First-principles data

PBE+D3(BJ) gives ZrReS₂Te₂ [P6̄m2, hexagonal] (remark: doubtful) a density of states within about 0.2 eV of the Fermi level of 0.863 states/eV per atom and a largest spin moment on one atom of 0.000 μB.